Calculated properties

Task: estimate the r2SCAN+rVV10 result for wurtzite AlN co-doped with Sr (8.33% of cation sites) and Hf (8.33% of cation sites) (stress-free, Al<sub>40</sub>Sr<sub>4</sub>Hf<sub>4</sub>N<sub>48</sub> SQS supercell, one configuration).
Answer: effective coordination number around N 3.7 and mean bond length of nitrogen atoms 1.919 angstrom

Task: estimate the r2SCAN+rVV10//rev-vdW-DF2 result for the dissociation of adsorbed SiHCl<sub>3</sub> into adsorbed SiCl<sub>3</sub> and H on the Co/Si-terminated CoSi<sub>2</sub>(110) surface (remark: not checked against measurements).
Answer: energy change of the surface reaction, each species adsorbed on its own -1.07 eV

Task: estimate the ωB97M-V//ωB97X-D3(BJ) result for gaseous C2Cl4 (name: tetrachloroethylene).
Answer: E(cation, optimized) − E(cation, neutral geometry) -0.28 eV

Task: estimate the r2SCAN+rVV10 on r2SCAN geometries result for (111) cleavage through a layer of interstitial H in Al (aluminum) (space group #225) (H areal density 7.26 nm⁻², i.e. 1 per 2 in-plane primitive cells, uncharged cell, interlayer spacing 2.30 Å at the cut) (remark: not checked against measurements).
Answer: rigid ΔW<sub>sep</sub> per H atom (doped minus pure crystal) -0.54 eV, critical stress σ<sub>c</sub> for rigid cleavage, estimated at the r²SCAN peak-stress opening 9.16 GPa and relative change in peak traction compared with the pure crystal, estimated at the r2SCAN peak opening -34.5 %

Q: What does HSE06 on r2SCAN geometries give for a Ga atom (bonded to 4 O; 2.66 Å from the defect) at an O vacancy holding two H (charge 0; as two H on metals; the missing O was bonded to 1 In, 1 Ga and 1 Zn; nearest metals Zn at 2.1 Å, In at 2.1 Å, Zn at 2.7 Å, Ga at 3.0 Å and Ga at 3.1 Å) in amorphous InGaZnO<sub>4</sub> quenched at 3 K/ps (remark: such values missed their lab check; a learned potential made the glass)?
A: The ⁷¹Ga NMR quadrupolar coupling parameter C_Q is -19.9 MHz.

Q: What does harmonic transition-state theory on optB88-vdW//rev-vdW-DF2 give for Ru(CO)<sub>4</sub>* dissociation into Ru(CO)<sub>3</sub>* and CO* on H-precovered Ru(0001) (3.9 H/nm²) (cell cross-section 1.02 nm^2) (remark: the same calculation in rev-vdW-DF2 missed its lab check on clean surfaces' barriers; the search may have missed a lower arrangement of the layer; an earlier saddle may be higher; may be too fast, as any rise to the separated fragments isn't counted)?
A: The log10 of the probability of reaction per impinging gas molecule at 300 °C, provided the layer does not block it is 0.0.

Task: estimate the transition-state theory on r2SCAN+rVV10 result for the reaction OH* + Si(nBu)(OH)3 → C4H11O3Si* + H2O (Si(nBu)(OH)3 = butyltrihydroxysilane) on amorphous SiO<sub>2</sub> surface bearing 4.1 OH groups per nm² (1.45 nm² surface unit cell, gas-phase pressure of 10 Pa) (remark: this method missed its lab check on sticking probabilities; one patch of a glass that a learned potential made; the adsorbed and transition states count from slightly different forms of the surface; the reference surface relaxed to a lower form; the slab has a lower form; with estimated vibrations).
Answer: log10 of the net rate per site in s⁻¹ at 150 °C, ignoring competing reactions -1.4, log10 of the net rate per site in s⁻¹ at 250 °C, ignoring competing reactions -1.6, log10 of the net rate per site in s⁻¹ at 350 °C, ignoring competing reactions -1.8 and log10 of the net rate per site in s⁻¹ at 450 °C, ignoring competing reactions -1.9

Task: estimate the r2SCAN+rVV10 result for a C atom (bonded to 3 H and N; one of 2 alike) of intact adsorbed HNMe2 on amorphous Si<sub>3</sub>N<sub>4</sub> (NH<sub>2</sub>: 4.3 nm⁻², NH: 4.3 nm⁻²) (adsorbed at a surface density of 0.86 × 10¹⁴ per cm²) (remark: one small patch, and a learned potential made the glass; the surface is metastable, as it has a lower form).
Answer: shortest C-H bond distance 1.09 angstrom, maximum bond distance r<sub>max</sub>(C–H) 1.10 angstrom, bond length d(C-N) 1.47 angstrom and height relative to the topmost heavy atom of the surface before adsorption 0.3 angstrom

Q: What does LDA give for layered hexagonal (held flat) AlN with Sc on 25% of the cation sites (clamped to the wurtzite phase's (0001) plane at +2% biaxial strain, one quasi-random Al36Sc12N48 cell) (remark: not checked against measurements)?
A: The a-axis lattice parameter is 3.267 angstrom and the lattice constant c is 4.315 angstrom.

Q: What does transition-state theory with Eckart tunneling on r2SCAN-D4//ωB97X-D3(BJ) give for the gas-phase protolysis IrF6 + HCl → IrClF5 + HF (remark: the same calculation in ωB97M-V missed its lab check on rates; one step's saddle wasn't found in DFT; strong spin-orbit coupling is left out)?
A: The log10 of the high-pressure-limit rate constant (cm³ molecule⁻¹ s⁻¹) at 100 °C is -34.5, the log10 of the high-pressure-limit rate constant (cm³ molecule⁻¹ s⁻¹) at 200 °C is -29.6, the log10 of the high-pressure-limit rate constant (cm³ molecule⁻¹ s⁻¹) at 300 °C is -26.3 and the log10 of the high-pressure-limit rate constant (cm³ molecule⁻¹ s⁻¹) at 400 °C is -24.0.

Task: estimate the r²SCAN result for the nitrogen-on-oxygen substitutional defect in amorphous indium-gallium-zinc oxide (In:Ga:Zn molar ratio of 2:1:2) (charge state 0, N–Zn bond length 1.98 Å, N–In bond lengths 2.08 and 2.12 Å) (remark: a learned potential made the glass).
Answer: Bader partial charge on that nitrogen -1.14 e

Task: estimate the r2SCAN+rVV10 result for defective SrTiO<sub>3</sub> in the perovskite structure with 1 O vacancy and 1 Ti-site Mg per 4 f.u. (most stable configuration found, stress-free, Pm symmetry) (remark: not checked against measurements).
Answer: effective number of nearest neighbors around Ti 5.5, maximum titanium offset with respect to its site in the ideal structure 0.15 angstrom, avg. bond distance for Mg 2.010 angstrom, shortest Mg bond length 1.912 angstrom, effective number of nearest neighbors around Mg 4.7 and maximum magnesium offset with respect to its site in the ideal structure 0.17 angstrom